Computed values

We ran r2SCAN on the ZnCu$_{4}$Ni$_{4}$ (001) surface in #139 (film thickness 3.6 Å) and found that its N(E) within ~0.2 eV of E$_{F}$ is 1.367 states/eV per atom. When the CoTiGe (10-10) surface in #186 (film thickness 13.7 Å) is calculated with vdW-DF3-opt1, the N(E) within ~0.2 eV of E$_{F}$ is 1.017 states/eV per atom. When a film with its surfaces parallel to the (110) planes of AlYSi (around 7 Å in thickness, indices relative to the ordered structure's axes, outermost Al exchanged for Ga) is calculated with PBEsol, the N(E) within ~0.2 eV of E$_{F}$ is 0.427 states/eV per atom. When the cobalt digermanide (101) surface in #140 (film thickness 9.4 Å) is calculated with BLYP, the N(E) within ~0.2 eV of E$_{F}$ is 0.620 states/eV per atom. When the (11-20) surface of Co3Al4 in R3m (4.1 Å film) is calculated with HSE06, the N(E) within ~0.2 eV of E$_{F}$ is 0.220 states/eV per atom, the electron spin polarization in an energy window around E$_{F}$ is 43.25 % and the largest local spin magnetic moment μ$_{spin}$ is 2.055 μ_B. When the MoWC$_{2}$ (100) surface in #44 (film thickness 5.8 Å) is calculated with PBEsol, the N(E) within ~0.2 eV of E$_{F}$ is 0.560 states/eV per atom. When the SnAg$_{4}$Pd (010) surface in #12 (film thickness 8.5 Å) is calculated with r2SCAN+SOC, the N(E) within ~0.2 eV of E$_{F}$ is 0.289 states/eV per atom. We ran r2SCAN on the TiHfAsP (11-20) surface in #164 (film thickness 9.0 Å) and found that its N(E) within ~0.2 eV of E$_{F}$ is 0.508 states/eV per atom. When the Zn$_{7}$AuPt$_{2}$ (11-20) surface in #156 (film thickness 8.5 Å) is calculated with r2SCAN, the N(E) within ~0.2 eV of E$_{F}$ is 0.327 states/eV per atom. When the C40 tantalum digermanide (11-20) surface (film thickness 9.1 Å) is calculated with LDA (remark: doubtful), the N(E) within ~0.2 eV of E$_{F}$ is 0.359 states/eV per atom. We ran PBEsol on the Zr$_{2}$N (001) surface in #141 (film thickness 9.5 Å) and found that its N(E) within ~0.2 eV of E$_{F}$ is 0.494 states/eV per atom. When the LaSrO$_{4}$ (010) surface in #8 (film thickness 4.1 Å) is calculated with HISS, the N(E) within ~0.2 eV of E$_{F}$ is 0.647 states/eV per atom. We ran vdW-DF-cx on the Heusler GaMnCo$_{2}$ (110) surface in #225 (film thickness 8.0 Å) and found that its N(E) within ~0.2 eV of E$_{F}$ is 1.028 states/eV per atom, its electron spin polarization in an energy window around E$_{F}$ is 25.42 % and its largest local spin magnetic moment μ$_{spin}$ is 3.129 μ_B. We ran r2SCAN on the Co$_{3}$MoW$_{2}$ (110) surface in #25 (film thickness 6.4 Å) and found that its N(E) within ~0.2 eV of E$_{F}$ is 1.176 states/eV per atom. We ran TM on the Pd$_{4}$Pt$_{3}$Hf (010) surface in #71 (film thickness 4.0 Å) (remark: doubtful) and found that its N(E) within ~0.2 eV of E$_{F}$ is 0.926 states/eV per atom. When RhAg$_{2}$Cl$_{6}$ in #148 is calculated with BEEF-vdW, the N(E) within ~0.2 eV of E$_{F}$ is 1.171 states/eV per atom. When the (100) surface of TaRh2Al in I4/mmm (4.0 Å film) is calculated with HSE06, the N(E) within ~0.2 eV of E$_{F}$ is 0.665 states/eV per atom. When the Hf$_{2}$Sb (001) surface in #139 (film thickness 18.9 Å) is calculated with r2SCAN+rVV10, the N(E) within ~0.2 eV of E$_{F}$ is 1.053 states/eV per atom. When the (10-10) surface of TiV2 in P63/mmc (4.3 Å film) is calculated with SOGGA, the N(E) within ~0.2 eV of E$_{F}$ is 1.514 states/eV per atom. We ran r2SCAN+D3(BJ)-ATM on AlAgSr$_{2}$ in #11 and found that its N(E) within ~0.2 eV of E$_{F}$ is 0.614 states/eV per atom. We ran r2SCAN on a film with its surfaces parallel to the (100) planes of MnScSi (around 8 Å in thickness, indices relative to the ordered structure's axes, outermost Mn exchanged for V) and found that its N(E) within ~0.2 eV of E$_{F}$ is 0.659 states/eV per atom, its electron spin polarization in an energy window around E$_{F}$ is 5.77 % and its largest local spin magnetic moment μ$_{spin}$ is 2.898 μ_B. We ran r2SCAN+SOC on the (100) surface of Au2In2Bi in Cmc21 (6.4 Å film) (remark: doubtful) and found that its N(E) within ~0.2 eV of E$_{F}$ is 0.303 states/eV per atom. We ran HSEsol on SnZrS$_{2}$Te$_{2}$ in #6 and found that its N(E) within ~0.2 eV of E$_{F}$ is 0.218 states/eV per atom. When the In$_{4}$NiPt$_{2}$ (10-11) surface in #166 (film thickness 7.2 Å) is calculated with BEEF-vdW, the N(E) within ~0.2 eV of E$_{F}$ is 0.531 states/eV per atom.